Q: What does LDA give for Ga on the Ge site (Ga_Ge) (next to 3 Ge and 1 Sn) in SnGeSi in #156 (site fraction 1/8)?
A: The density of electronic states g(E) within roughly 0.4 eV on either side of the Fermi level is 0.132 states/eV per atom.

Task: estimate the PBE result for a neutral C monovacancy (V_C) (site 3 of 3) in Zr4MoC5 in #166 (30-site supercell).
Answer: density of electronic states g(E) within roughly 0.4 eV on either side of the Fermi level 0.240 states/eV per atom

Q: What does PBEsol give for W on the Cr site (W_Cr) in LaCrGe3 in #194 (with 25% tungsten)?
A: The density of electronic states g(E) within roughly 0.4 eV on either side of the Fermi level is 0.430 states/eV per atom, the spin polarisation near the Fermi level is -0.12 %, the total spin moment per cell is 4.546 μB and the largest on-site spin moment is 1.654 μB.

Q: What does LDA give for a neutral B interstitial in Mo2CB in R-3m (28-atom cell)?
A: The density of electronic states g(E) within roughly 0.4 eV on either side of the Fermi level is 0.488 states/eV per atom.

Task: estimate the PBE+D3(BJ) result for As on the S site (As_S) (next to 3 Zr) in ZrMoS4 in #187 (site fraction 1/16).
Answer: density of electronic states g(E) within roughly 0.4 eV on either side of the Fermi level 0.303 states/eV per atom

Task: estimate the RPBE result for rutile rhodium dioxide.
Answer: density of electronic states g(E) within roughly 0.4 eV on either side of the Fermi level 0.622 states/eV per atom

Q: What does r2SCAN give for Hf substituting for Nb in Ta2NbSi6 in C222 (1 in 4)?
A: The density of electronic states g(E) within roughly 0.4 eV on either side of the Fermi level is 0.281 states/eV per atom.

Task: estimate the r2SCAN result for a neutral Ag interstitial in Ag3AsS4 in P-43m (32-atom cell).
Answer: density of electronic states g(E) within roughly 0.4 eV on either side of the Fermi level 0.100 states/eV per atom

Q: What does AM05 give for a neutral O monovacancy (V_O) (site 2 of 4) in KLaFeTaO6 in #99 (30-site supercell) (remark: not the ground state)?
A: The density of electronic states g(E) within roughly 0.4 eV on either side of the Fermi level is 0.282 states/eV per atom, the spin polarisation near the Fermi level is -76.92 %, the total spin moment per cell is 11.12 μB and the largest on-site spin moment is 3.629 μB.

Q: What does PBEsol give for a Ga substitutional (Ga_Si) in silicon-II (site fraction 1/32)?
A: The density of electronic states g(E) within roughly 0.4 eV on either side of the Fermi level is 0.370 states/eV per atom.

Task: estimate the MS2 result for RuCoNiAl in #216.
Answer: density of electronic states g(E) within roughly 0.4 eV on either side of the Fermi level 0.683 states/eV per atom, spin polarisation near the Fermi level 17.09 % and largest on-site spin moment 1.282 μB

Task: estimate the r2SCAN result for Ga on the Zn site (Ga_Zn) in Zn2Al5 in #12 (biaxial ε∥ = +1.5% in (001) ({311} in cubic indices), 1/10 substitution).
Answer: density of electronic states g(E) within roughly 0.4 eV on either side of the Fermi level 0.345 states/eV per atom

Task: estimate the PBEsol result for S on the N site (S_N) in Ti2MoCN2 in #187 (site fraction 1/8).
Answer: density of electronic states g(E) within roughly 0.4 eV on either side of the Fermi level 0.559 states/eV per atom

Q: What does PW91 give for an isolated sheet of PdNb2Se6?
A: The density of electronic states g(E) within roughly 0.4 eV on either side of the Fermi level is 0.225 states/eV per atom.

Q: What does PBE+D3(BJ) give for TaPtS3Se in #156?
A: The density of electronic states g(E) within roughly 0.4 eV on either side of the Fermi level is 0.293 states/eV per atom.

Task: estimate the LAK result for TaTiAl8 in #10.
Answer: density of electronic states g(E) within roughly 0.4 eV on either side of the Fermi level 0.461 states/eV per atom

Task: estimate the PBEsol result for Sb on the Ge site (Sb_Ge) (site 1 of 5) in ordered Sn0.5Ge0.5 in #8 (site fraction 1/15).
Answer: density of electronic states g(E) within roughly 0.4 eV on either side of the Fermi level 0.209 states/eV per atom

Q: What does PBE give for PdNiSi in #157?
A: The density of electronic states g(E) within roughly 0.4 eV on either side of the Fermi level is 0.256 states/eV per atom.

Task: estimate the PBEsol result for a neutral Mo monovacancy (V_Mo) in ordered W0.875Mo0.125 in #12 (32-site supercell).
Answer: density of electronic states g(E) within roughly 0.4 eV on either side of the Fermi level 0.504 states/eV per atom

Task: estimate the r2SCAN result for Zr2NbCN2 in Imm2.
Answer: density of electronic states g(E) within roughly 0.4 eV on either side of the Fermi level 0.327 states/eV per atom

Task: estimate the vdW-DF result for α-stannous oxide ((001) biaxial strain, ε∥ = -0.75%).
Answer: density of electronic states g(E) within roughly 0.4 eV on either side of the Fermi level 0.036 states/eV per atom

Task: estimate the optB88-vdW result for a neutral W-on-Mo antisite in NbWMo2Se8 in P-6m2 (36-atom cell).
Answer: density of electronic states g(E) within roughly 0.4 eV on either side of the Fermi level 0.241 states/eV per atom

Q: What does PBE+D3(BJ) give for Rh on the Pd site (Rh_Pd) in PdS2 (palladium disulfide) in #61 (site fraction 1/8)?
A: The density of electronic states g(E) within roughly 0.4 eV on either side of the Fermi level is 0.588 states/eV per atom.

Task: estimate the r2SCAN+SOC result for In on the Si site (In_Si) in α-ThSi2-type lanthanum disilicide in #141 (site fraction 1/20).
Answer: density of electronic states g(E) within roughly 0.4 eV on either side of the Fermi level 0.439 states/eV per atom

Q: What does PBEsol give for Pd substituting for Pt in Pt2Ru3 in I4/mmm (under -0.8% of biaxial strain in the (001) plane, 25% Pd)?
A: The density of electronic states g(E) within roughly 0.4 eV on either side of the Fermi level is 1.103 states/eV per atom.

Task: estimate the r2SCAN result for SnGeCSi5 in #8.
Answer: density of electronic states g(E) within roughly 0.4 eV on either side of the Fermi level 0.121 states/eV per atom and ω_max(Γ) of the simulation cell 717.8 1/cm

Q: What does optB88-vdW give for PdPtAs4 in #14?
A: The density of electronic states g(E) within roughly 0.4 eV on either side of the Fermi level is 0.168 states/eV per atom.

Task: estimate the r2SCAN result for N substituting for O in CuO in P42/mmc (6.25% N).
Answer: density of electronic states g(E) within roughly 0.4 eV on either side of the Fermi level 0.534 states/eV per atom

Task: estimate the PBEsol result for a neutral P monovacancy (V_P) (site 2 of 2) in barringerite (diiron phosphide) (27-site supercell).
Answer: density of electronic states g(E) within roughly 0.4 eV on either side of the Fermi level 0.960 states/eV per atom, spin polarisation near the Fermi level -28.22 %, total spin moment per cell 28.01 μB and largest on-site spin moment 2.258 μB

Q: What does PBEsol give for a neutral Ge monovacancy (V_Ge) (next to 4 Ge) in SnGe2 in #156 (24-site supercell)?
A: The density of electronic states g(E) within roughly 0.4 eV on either side of the Fermi level is 0.240 states/eV per atom.

Q: What does r2SCAN give for CoNiSi4 in #141?
A: The density of electronic states g(E) within roughly 0.4 eV on either side of the Fermi level is 0.182 states/eV per atom.

Task: estimate the LDA result for TiMoN2 in P3m1.
Answer: density of electronic states g(E) within roughly 0.4 eV on either side of the Fermi level 0.503 states/eV per atom